Simulation summary

Calculations on LaGaN2 (P2_12_12_1) with DFT-HSE06 yield a calculated band gap of 3.17 eV.
Calculations on tungsten silicide (P6_3/mmc) with r²SCAN+D4 yield a heat of formation of 0.03 eV per atom. When WSi2 (C11 tetragonal, I4/mmm) is measured, the formation enthalpy is -22 kcal/mol.